Formula	Case	Method	Remark	Segregation energy from the same defect in bulk TiSi2 (negative if bound) [eV]
diffusion of the pair of substitutional C and a vacancy on Si sites along the (131) twin boundary in C54 TiSi2	axes labelled shortest to longest as a, b, c	RPBE	not checked against measurements	-1.58
diffusion of the interstitial H along the coincidence interface of C54 TiSi2(001) with N-terminated wurtzite AlN(000-1)	matched at 4:9 surface cells, rotated by 0.1°, AlN strained by 2.5% and 1.9%, with a the shortest axis and c the longest	GGA-PBEsol	the same calculation in r2SCAN missed its lab check; an idealized interface; some host atoms leave their sites in the lowest form	-0.77